Calculated properties

| compound | space group | system | method | result |
|---|---|---|---|---|
| zinc indium gallium oxide (ZnInGaO4) | R3m, rhombohedral | Sr_Ga defect | DFT-HSE06 | Sr–O nearest-neighbour bond length for charge 0 2.21 Å; magnitude of the Sr displacement from its lattice site for defect charge 0 0.01 Å; Sr–O nearest-neighbour bond length for charge -1 2.24 Å; magnitude of the Sr displacement from its lattice site for defect charge -1 0.07 Å |
| hexagonal La2O3 | P-3m1 | Sr on La's site | DD-RSH-CAM | Sr–O nearest-neighbour bond length for charge +2 2.40 Å; magnitude of the Sr displacement from its lattice site for defect charge +2 0.43 Å; Sr–O nearest-neighbour bond length for charge +1 2.36 Å; magnitude of the Sr displacement from its lattice site for defect charge +1 0.31 Å; Sr–O nearest-neighbour bond length for charge -1 2.43 Å; magnitude of the Sr displacement from its lattice site for defect charge -1 0.01 Å |
| monoclinic Ga2O3 | - | Sr_Ga defect, on the 4i site with 6 O neighbours at a mean 2.00 Å | DFT-r2SCAN | Sr–O nearest-neighbour bond length for charge 0 2.25 Å; magnitude of the Sr displacement from its lattice site for defect charge 0 0.33 Å; Sr–O nearest-neighbour bond length for charge -1 2.26 Å; magnitude of the Sr displacement from its lattice site for defect charge -1 0.24 Å |
| tetragonal SnO | - | Sr_Sn defect | r2SCAN+rVV10 | Sr–O nearest-neighbour bond length for charge 0 2.44 Å; magnitude of the Sr displacement from its lattice site for defect charge 0 0.15 Å |
| rhombohedral BaTiO3 | - | Sr_Ti defect | DD-RSH-CAM | Sr–O nearest-neighbour bond length for charge 0 2.22 Å; magnitude of the Sr displacement from its lattice site for defect charge 0 0.12 Å; Sr–O nearest-neighbour bond length for charge -1 2.30 Å; magnitude of the Sr displacement from its lattice site for defect charge -1 0.12 Å; Sr–O nearest-neighbour bond length for charge -2 2.30 Å; magnitude of the Sr displacement from its lattice site for defect charge -2 0.15 Å |
| rutile TiO2 | P42/mnm | Sr on Ti's site | DFT-r2SCAN | Sr–O nearest-neighbour bond length for charge 0 2.21 Å; magnitude of the Sr displacement from its lattice site for defect charge 0 0.53 Å; Sr–O nearest-neighbour bond length for charge -1 2.25 Å; magnitude of the Sr displacement from its lattice site for defect charge -1 0.39 Å; Sr–O nearest-neighbour bond length for charge -2 2.25 Å; magnitude of the Sr displacement from its lattice site for defect charge -2 0.25 Å |
| monoclinic HfO2 | - | Sr_Hf defect | DD-RSH-CAM | Sr–O nearest-neighbour bond length for charge -2 2.26 Å; magnitude of the Sr displacement from its lattice site for defect charge -2 0.09 Å |